{"compound": "IrRh", "space_group": "R-3m", "method": "r²SCAN", "lattice constant a [Å]": 2.705, "lattice constant c [Å]": 13.28, "density [g/cm³]": 17.47, "mean distance to the nearest neighbour [Å]": 2.705}
{"compound": "B2 TiRu", "space_group": "Pm-3m", "method": "HSE06", "remark": "without LO-TO splitting", "highest zone-center phonon [cm⁻¹]": 232}
{"compound": "Mg3Zn3GeO8", "space_group": "C2/m", "method": "rigid-ion Morse (force field)", "bulk modulus [GPa]": 154}
{"compound": "gamma-CuI", "system": "under 2 GPa", "method": "GGA-PBEsol", "bulk modulus [GPa]": 61, "measured": "CuI (F-43m) at ambient pressure: bulk modulus 35.5 GPa"}
{"compound": "trigonal ordered K0.5Na0.5CuSe", "space_group": "P-3m1", "method": "B3PW91", "computed band gap [eV]": 1.58}
{"compound": "triclinic yttrium oxide YO2", "space_group": "P-1", "method": "r²SCAN", "remark": "without LO-TO splitting", "highest zone-center phonon [cm⁻¹]": 1024}
{"compound": "MgTaRh2", "space_group": "I4/mmm", "method": "r2SCAN+SOC", "formation energy [eV per atom]": -0.62}
{"compound": "tetragonal gold indium oxide Au2InO4", "space_group": "I41/a", "method": "SevenNet-0 (machine-learned potential)", "remark": "doubtful: the cell is unstable against strain in DFT", "shear modulus (Hill average) [GPa]": 42.24, "Young's modulus (Hill average) [GPa]": 113.9, "elastic constant C11 [GPa]": 205.4, "elastic constant C12 [GPa]": 107.6, "elastic constant C13 [GPa]": 85.12, "elastic constant C33 [GPa]": 172.0}
{"compound": "ScCo2Sn", "space_group": "Fm-3m", "method": "r2SCAN+SOC", "magnetic moment [μB per atom]": 0.28, "measured": "saturation moment per atom 0.255 μB (at 4.2 or 5 K)"}
{"compound": "K2PtCl6-type Rb2TiCl6", "method": "GGA-PBEsol", "lowest optical phonon at the zone centre (negative if imaginary) [cm⁻¹]": 42.89}
{"compound": "cubic TiCu2Al intermetallic", "space_group": "F-43m", "system": "constrained to the TiCu2Ga lattice", "method": "r²SCAN", "remark": "without LO-TO splitting", "highest zone-center phonon [cm⁻¹]": 360}
{"compound": "cubic magnesium hafnium fluoride MgHfF6", "space_group": "Fm-3m", "method": "GGA-PBEsol", "static dielectric constant": 5.2}